{"formula": "TbDyCu2O2Se2", "sg": "P4mm", "xc": "DFT (r2SCAN)", "remark": "4f levels left out", "calculated minimum vertical gap between the valence and conduction bands [eV]": 1.74}
{"formula": "Li3Nd2YSe6", "sg": "C2/m", "xc": "hybrid DFT (HSE06)", "remark": "4f levels left out", "calculated minimum vertical gap between the valence and conduction bands [eV]": 2.74}
{"formula": "H2SO4 (sulfuric acid)", "sg": "P21/c", "xc": "hybrid DFT (HSE06)", "calculated minimum vertical gap between the valence and conduction bands [eV]": 8.44, "calculated E_g (with SOC) [eV]": 8.39}
{"formula": "RhSe2 (rhodium diselenide)", "sg": "Pnma", "xc": "hybrid DFT (HSE06)", "calculated minimum vertical gap between the valence and conduction bands [eV]": 0.89, "calculated E_g (with SOC) [eV]": 0.30, "calculated smallest direct gap including spin–orbit coupling (SOC) [eV]": 0.88, "experiment": "optical gap 0.6 eV (IrSe2 structure, polycrystal, n-type)"}
{"formula": "KPaSb2", "sg": "R-3m", "xc": "hybrid DFT (HSE06)", "calculated minimum vertical gap between the valence and conduction bands [eV]": 1.61, "calculated E_g (with SOC) [eV]": 1.15, "calculated smallest direct gap including spin–orbit coupling (SOC) [eV]": 1.53}
{"formula": "RbLaMgBr6", "sg": "P-31c", "xc": "hybrid DFT (HSE06)", "calculated minimum vertical gap between the valence and conduction bands [eV]": 5.48, "calculated E_g (with SOC) [eV]": 5.34, "calculated smallest direct gap including spin–orbit coupling (SOC) [eV]": 5.34}
{"formula": "CsY2Ag3S5", "sg": "Cmcm", "xc": "DFT (r2SCAN)", "calculated minimum vertical gap between the valence and conduction bands [eV]": 2.01}
{"formula": "MgRh2SnO6", "sg": "R3", "xc": "hybrid DFT (HSE06)", "calculated minimum vertical gap between the valence and conduction bands [eV]": 3.07, "calculated E_g (with SOC) [eV]": 3.01, "calculated smallest direct gap including spin–orbit coupling (SOC) [eV]": 3.05}
{"formula": "Gd3NbO4S3", "sg": "Pna21", "xc": "DFT (r2SCAN)", "calculated minimum vertical gap between the valence and conduction bands [eV]": 2.64}
{"formula": "SrCaCdF6", "sg": "P-31c", "xc": "hybrid DFT (HSE06)", "calculated minimum vertical gap between the valence and conduction bands [eV]": 7.17, "calculated E_g (with SOC) [eV]": 7.16}
{"formula": "KW3Cl9", "sg": "P-31m", "xc": "r²SCAN+U", "calculated minimum vertical gap between the valence and conduction bands [eV]": 2.13, "calculated E_g (with SOC) [eV]": 1.90}
{"formula": "Bi3IrO7", "sg": "P-1", "xc": "hybrid DFT (HSE06)", "calculated minimum vertical gap between the valence and conduction bands [eV]": 0.82}
{"formula": "HgNiGe2O6", "sg": "C2/c", "xc": "r²SCAN+U", "calculated minimum vertical gap between the valence and conduction bands [eV]": 1.91, "calculated E_g (with SOC) [eV]": 1.84}
{"formula": "GeSb4Te6S", "sg": "P-3m1", "xc": "hybrid DFT (HSE06)", "calculated minimum vertical gap between the valence and conduction bands [eV]": 0.49, "calculated E_g (with SOC) [eV]": 0.16, "calculated smallest direct gap including spin–orbit coupling (SOC) [eV]": 0.16}
{"formula": "K3SiS3", "sg": "C2/m", "xc": "hybrid DFT (HSE06)", "calculated minimum vertical gap between the valence and conduction bands [eV]": 4.23, "calculated E_g (with SOC) [eV]": 4.01}
{"formula": "cubic Ca2Sn", "sg": "Fm-3m", "xc": "DFT (r2SCAN)", "calculated minimum vertical gap between the valence and conduction bands [eV]": 0.98, "calculated E_g (with SOC) [eV]": 0.79, "experiment": "Ca2Sn (PbCl2 type, Pnma): band gap 0.9 eV; Ca2Sn (Pnma): band gap 0.9 eV (298 K, from conductivity slope or optical absorption edge, not stated which)"}